Simulation summary

## Cu4Si2Se5S (space group Cm)
MS2 results
remark: doubtful: it includes the strain energy of another functional's geometry
ΔE_mix vs. Cmc21 Cu2SiS3 and Cmc21 Cu2SiSe3: 8.310 meV atom⁻¹

## Cu4Si2SeS5 (space group Cm)
N12 results
remark: doubtful: it includes the strain energy of another functional's geometry
ΔE_mix vs. Cmc21 Cu2SiS3 and Cmc21 Cu2SiSe3: 0.858 meV atom⁻¹